{"compound": "solid Mg(C11H25N2Si)2 (C11H25N2Si has SMILES CC(C)[N-][Si](C)(C)CN1CCCCC1)", "system": "P21/c molecular crystal with 4 formula units in the primitive unit cell", "method": "rev-vdW-DF2", "average magnesium–nitrogen bond length [Å]": 2.118, "shortest intermolecular d(H···H) [Å]": 2.11, "minimum intermolecular C–H distance [Å]": 2.68, "shortest intermolecular d(C···C) [Å]": 3.74}